chalcopyrite Ga0.5Al0.5P
functional: the Wannier-Mott model (on r2SCAN's masses and permittivity)
remark: by the Wannier-Mott model
calculated binding energy of the exciton associated with the optical gap: 0.03 eV

CuScGaF7 (P-1)
functional: r2SCAN+D4
shear modulus μ: 19 GPa
Young's modulus of elasticity: 44 GPa

GdBiFe2O6(111) surface (Pm)
functional: r2SCAN
remark: may be polar
E_surf: 1.07 J m⁻²

Cd9Ga4Te11 (Pmm2)
functional: r2SCAN+rVV10
shear modulus μ: 16 GPa
Young's modulus of elasticity: 42 GPa

LuCuZnAs2 (P3m1)
functional: r2SCAN
shear modulus μ: 41 GPa
Young's modulus of elasticity: 107 GPa

TiGe7O16 (Cmmm), temperature: 300
functional: r2SCAN
r2SCAN-BTE phonon thermal conductivity at room temperature, maximised over all directions: 30.19 W m-1 K-1
isotropic average of the lattice thermal conductivity tensor at room temperature without isotopic disorder (phonon Boltzmann equation, r2SCAN meta-GGA): 27.46 W m-1 K-1
4ph scattering rate Γ_4ph normalised by the total rate for heat-carrying modes at room temperature (BTE with r2SCAN force constants): 3.8 %
phonon mean free path at 50% cumulative lattice thermal conductivity at room temperature (BTE, r2SCAN): 72.6 nm
phononic thermal conductivity κph parallel to the crystallographic a axis at room temperature from the BTE at the r2SCAN level: 24.86 W m-1 K-1
BTE-calculated b-direction phonon thermal conductivity κph at room temperature in r2SCAN: 24.70 W m-1 K-1

CdIn2SiAs4 (I-42m)
functional: r2SCAN+rVV10
mean atomic volume: 25.9 Å³/atom

Cs2Rb2Te3S3(2-10) surface (P1)
functional: r2SCAN+rVV10
E_surf: 0.30 J m⁻²